Calculated properties

At the r2SCAN level, antiperovskite Sr3PbO in Pm-3m shows a formation energy of -1.7 eV per atom.
According to r2SCAN, WAl3 in I4/mmm has a formation energy of -0.1 eV per atom.
At the r2SCAN level, Hg3As4O12 in P-31m shows a formation energy of -1.1 eV per atom.
At the r2SCAN level, Co₄Ge₄Mg₃ in I4̄3m, cubic shows a formation energy of -0.1 eV per atom.
According to PBE, InNaPt in P6̄2m, hexagonal has a formation energy of -0.3 eV per atom.
At the r2SCAN+rVV10 level, Ga₂S₆SiSn in P1, triclinic shows a formation energy of -0.7 eV per atom.
At the r2SCAN level, CoNiSi₄ in R3̄m, rhombohedral shows a formation energy of -0.4 eV per atom.
According to r2SCAN, Ti2TaGe2 in Cmmm has a formation energy of -0.6 eV per atom.
According to r2SCAN, potassium germanium chloride (KGeCl₃) in R3c, rhombohedral has a formation energy of -1.5 eV per atom.
At the r2SCAN level, AuLi₃Pd₂ in P3̄m1, trigonal shows a formation energy of -0.4 eV per atom.
According to HSE06, cubic hafnium(IV) nitride has a formation energy of -1.6 eV per atom.
At the r2SCAN+rVV10 level, Ba₂Na₂O₂S₄U in P1̄, triclinic shows a formation energy of -2.3 eV per atom.